Calculated properties

PBE0-D3(BJ)//ωB97X-D3(BJ) predicts that the gas-phase reaction of Co(CO)₃ with Si₂H₆ giving the oxidative-addition product Co(SiH₃)₂(CO)₃ (remark: the same calculation in ωB97M-V missed its lab check on transition metals' reaction enthalpies; the bond is only partly broken in the product) has a reaction enthalpy at 298 K of -72.3 kJ/mol. CCSD(T)//PBE0-D3(BJ) gives the gas-phase reaction Al(NHMe)3 → AlH(NHMe)2 + HN=CH2 (remark: not checked against measurements) a reaction enthalpy at 298 K of 174.3 kJ/mol. ωB97M(2)//PBE0-D3(BJ) gives the gas-phase reaction HfCl3 → HfCl2 + Cl (remark: not checked against measurements) a reaction enthalpy at 298 K of 498.9 kJ/mol. ωB97M-V//PBE0-D3(BJ) gives the gas-phase reaction Co(acac)2 + H2O → Co(OH)(acac) + Hacac (acac: acetylacetonato) (remark: not checked against measurements) a reaction enthalpy at 298 K of 121.3 kJ/mol, a Gibbs energy of reaction at 298 K and 1 bar of 101 kJ/mol, a Gibbs energy of reaction at 500 K and 1 bar of 87 kJ/mol and a Gibbs energy of reaction at 700 K and 1 bar of 72 kJ/mol. PW6B95-D3(BJ)//ωB97X-D3(BJ) predicts that the gas-phase oxidative addition of HCl to Ir(acac) to give IrH(acac)Cl (acac: acetylacetonate) (remark: the same calculation in ωB97M-V missed its lab check on transition metals' reaction enthalpies) has a reaction enthalpy at 298 K of -243.2 kJ/mol. PBE0-D3(BJ) gives the gas-phase reaction Al(C2H5)2(acac) → Al(C2H5)(acac) + C2H5 (acac: acetylacetonate) (remark: not checked against measurements) a reaction enthalpy at 298 K of 296.6 kJ/mol and a reaction entropy at 298 K and 1 bar of 194 J/(mol K). PW6B95-D3(BJ)//ωB97X-D3(BJ) predicts that the gas-phase reaction Ru(C2H5)Cp(CO) + cyclo[NHSiH2NHSiH2] → RuH(cyclo[NSiH2NHSiH2])(C2H5)Cp(CO) (second reactant: a molecular model of a silazane ring of two Si; surface modeled: silicon nitride) (remark: not checked against measurements; a structure keeps a stray imaginary mode; a species has a lower, rearranged form) has a reaction enthalpy at 298 K of 55.5 kJ/mol. ωB97M-V//PBE0-D3(BJ) predicts that the gas-phase reaction AsH2(OiPr) → AsH3 + Me2CO (remark: not checked against measurements) has a reaction enthalpy at 298 K of 22.8 kJ/mol, a Gibbs energy of reaction at 298 K and 1 bar of -25 kJ/mol, a Gibbs energy of reaction at 500 K and 1 bar of -57 kJ/mol and a Gibbs energy of reaction at 700 K and 1 bar of -88 kJ/mol. CCSD(T)//PBE0-D3(BJ) predicts that the gas-phase reaction GaH2(nPr) → GaH3 + propene (remark: not checked against measurements) has a reaction enthalpy at 298 K of 102.1 kJ/mol. CCSD(T)//PBE0-D3(BJ) predicts that the gas-phase reaction WBr6 + NH3 → WBr5(NH2) + HBr (remark: not checked against measurements) has a reaction enthalpy at 298 K of -7.5 kJ/mol. ωB97M-V//ωB97X-D3(BJ) gives the gas-phase reaction of Pt(CH₃)₂ with CH₄ giving the oxidative-addition product PtH(CH₃)₃ (remark: this method missed its lab check on transition metals' reaction enthalpies; a species has a lower, rearranged form) a reaction enthalpy at 298 K of 90.8 kJ/mol, a Gibbs energy of reaction at 100 °C and 1 bar of 139.9 kJ/mol, a Gibbs energy of reaction at 200 °C and 1 bar of 153.1 kJ/mol, a Gibbs energy of reaction at 300 °C and 1 bar of 166.1 kJ/mol and a Gibbs energy of reaction at 400 °C and 1 bar of 178.8 kJ/mol. r2SCAN-D4//PBE0-D3(BJ) predicts that the gas-phase reaction SeF2 + NH3 → SeF(NH2) + HF (remark: not checked against measurements) has a reaction enthalpy at 298 K of -50.5 kJ/mol. PBE0-D3(BJ)//ωB97X-D3(BJ) predicts that the gas-phase addition of BH₃ to MoOF₄ to form MoH(BH₂O)F₄ (remark: not checked against measurements; a species has a lower, rearranged form) has a reaction enthalpy at 298 K of 3.1 kJ/mol. PW6B95-D3(BJ)//ωB97X-D3(BJ) predicts that the gas-phase ligand exchange NiCl2 + BH3 → NiHCl + BH2Cl (remark: not checked against measurements) has a reaction enthalpy at 298 K of 46.9 kJ/mol. r2SCAN-D4//ωB97X-D3(BJ) gives the gas-phase oxidative addition Rh(Me-amd)(CO) + SiH4 → RhH(Me-amd)(SiH3)(CO) (Me-amd: N,N'-dimethylacetamidinate) (remark: the same calculation in ωB97M-V missed its lab check on transition metals' reaction enthalpies; the bond is only partly broken in the product) a reaction enthalpy at 298 K of -179.7 kJ/mol. ωB97M-V//PBE0-D3(BJ) predicts that the gas-phase reaction SnH3(NiPr2) → SnH3(NHiPr) + propene (remark: not checked against measurements) has a reaction enthalpy at 298 K of 63.2 kJ/mol, a Gibbs energy of reaction at 298 K and 1 bar of 6 kJ/mol, a Gibbs energy of reaction at 500 K and 1 bar of -34 kJ/mol and a Gibbs energy of reaction at 700 K and 1 bar of -73 kJ/mol.